First-principles data

When Si0.63Al0.37O0.965N0.567 glass is calculated with r2SCAN+rVV10 (remark: a learned potential made the glass), the harmonic heat capacity (100 K) is 0.209 J/(g K), the harmonic heat capacity (150 K) is 0.369 J/(g K), the harmonic heat capacity (200 K) is 0.512 J/(g K), the harmonic heat capacity (250 K) is 0.633 J/(g K), the harmonic heat capacity (300 K) is 0.734 J/(g K) and the harmonic heat capacity (400 K) is 0.883 J/(g K). We ran r2SCAN+rVV10 on HfO1.106N0.596 glass (remark: a learned potential made the glass) and found that its harmonic heat capacity (500 K) is 0.294 J/(g K) and its harmonic heat capacity (600 K) is 0.304 J/(g K).